monoclinic Co<sub>5</sub>Ir [C2/m] / r2SCAN / net moment 1.75 μB/atom
orthorhombic Sc<sub>3</sub>PtZn [Cmcm] / r2SCAN / states at the Fermi level 0.64 per eV per atom
monoclinic Sr<sub>3</sub>Ir<sub>2</sub>As<sub>4</sub> [C2/m] / r2SCAN / resistivity times mean free path along worst axis 92.5 ×10⁻¹⁶ Ω m²
trigonal Sr<sub>6</sub>N<sub>3</sub>I<sub>2</sub>Cl [P-3m1] / r²SCAN+rVV10 / electron density of states mass 1.3 m_e / effective density of conduction states at 300 K 3.6e+19 per cm³ / distance to the next conduction band 0.07 eV / hole mass 13 m_e / hole density of states mass 24 m_e / effective density of valence states at 300 K 3e+21 per cm³
monoclinic Ag<sub>2</sub>GaSn [P2<sub>1</sub>/m] / r2SCAN / states at the Fermi level per eV per atom of its element (Ag 4d) 0.056 / states at the Fermi level per eV per atom of its element (Ga 4s) 0.10 / states at the Fermi level per eV per atom of its element (Ga 4p) 0.33 / states at the Fermi level per eV per atom of its element (Sn 5s) 0.083 / states at the Fermi level per eV per atom of its element (Sn 5p) 0.43
monoclinic Zr<sub>4</sub>CS<sub>5</sub> [C2/m] / r2SCAN / elastic constant (C11) 185 GPa / elastic constant (C12) 33.6 GPa / elastic constant (C13) 27.8 GPa / elastic constant (C22) 205 GPa / elastic constant (C23) 47.5 GPa / elastic constant (C33) 138 GPa
tetragonal CrRhAl<sub>5</sub> [P4/mmm] / r2SCAN / log moment slope with log volume 1.10 / hydrostatic bulk modulus 110 GPa
BaAg4Sn [F-43m] / r2SCAN / plasma frequency 0.43 eV / rms Fermi velocity 2.86 ×10⁵ m/s / resistivity times mean free path 836 ×10⁻¹⁶ Ω m²